[HSE06] Ta3O6N (C2/m, No. 12): theoretical band gap = 0.00 eV
[HSE06] pabstite (BaSnSi3O9): theoretical band gap = 5.80 eV
[r2SCAN] Hg3In (Pm-3m, No. 221): theoretical band gap = 0.00 eV
[HSE06] germanium disulfide (I-42d, No. 122): theoretical band gap = 3.70 eV; vs observed: GeS2 (phase not stated): band gap 3.4 eV
[r2SCAN+U] YCr(BO3)2 (R-3): theoretical band gap = 3.35 eV
[HSE06] TbBiSe3 (R3m, No. 160) (remark: 4f levels left out): theoretical band gap = 1.63 eV
[HSE06] wurtzite-stannite Cu2HgSiSe4: theoretical band gap = 1.05 eV
[HSE06] VCl3·6H2O (P21/c, No. 14): theoretical band gap = 3.43 eV
[r2SCAN] Ti2PtN (Cmcm, No. 63): theoretical band gap = 0.00 eV
[HSE06] LuZrCN (P4/mmm, No. 123): theoretical band gap = 0.00 eV
[HSE06] BaV3O8 (P21/m): theoretical band gap = 3.18 eV
[r2SCAN] Mg2Ir3Si (R-3m, No. 166): theoretical band gap = 0.00 eV
[HSE06] orthorhombic nickel germanide: theoretical band gap = 0.00 eV
[DD-RSH-CAM with spin-orbit coupling] spinel zinc gallate (Fd-3m, No. 227): theoretical band gap = 5.91 eV
[HSE06] Na2ZnSiSe4 (I-4, No. 82): theoretical band gap = 3.27 eV
[r2SCAN+rVV10] Bi16PdGe16Te47 (P1, No. 1): theoretical band gap = 0.57 eV
[HSE06] Ba24Cr7MoO48 (Cm, No. 8): theoretical band gap = 1.88 eV
[HSE06] ScInN2 (Pmc21): theoretical band gap = 2.77 eV
[G0W0 with spin-orbit coupling] Hg3BeTe4 (P-43m, No. 215): theoretical band gap = 0.71 eV
[HSE06] Sr3Nb2O7 (I4/mmm, No. 139): theoretical band gap = 0.00 eV
[HSE06] rhombohedral sodium niobate (R3c, No. 161): theoretical band gap = 4.36 eV; vs observed: NaNbO3 (Pbcm): band gap 3.4 eV (photoconductivity)
[r2SCAN] Ni7Ge (Fm-3m, No. 225): theoretical band gap = 0.00 eV
[r2SCAN] Zr3Tc (Immm, No. 71): theoretical band gap = 0.00 eV
[GW (G0W0 from r2SCAN)] Ca2Zr3O8 (C2/m, No. 12), start: r²SCAN: theoretical band gap = 6.15 eV
[DD-RSH-CAM with spin-orbit coupling] SrCaGe (Pnma, No. 62): theoretical band gap = 0.80 eV
[r2SCAN] Mg2SnSe4 (Pnma): theoretical band gap = 1.87 eV
[r2SCAN0] Ba9Ca17CrO27 (Cm): theoretical band gap = 3.01 eV
[HSE06] BaSr3Sn4O12 (Pm): theoretical band gap = 3.36 eV
[HSE06] Na2MgGeO4 (Pc, No. 7): theoretical band gap = 5.14 eV
[HSE06] Ag2AlBSe4 (I-4): theoretical band gap = 2.42 eV
[r2SCANh] Bi12GeO20 (I23, No. 197): theoretical band gap = 3.65 eV; vs observed: optical gap 3.0 eV (absorption edge, approximate)
[HSE06] Zn18IrW17N36 (P1, No. 1): theoretical band gap = 0.49 eV